First-principles data

When PbSnAt4 [P2/m] is calculated with r2SCAN+rVV10, the volume per atom is 43.6 Å3/atom. When Hf₂IrAl₈ [P4/mmm, no. 123] is calculated with r2SCAN, the volume per atom is 16.8 Å3/atom.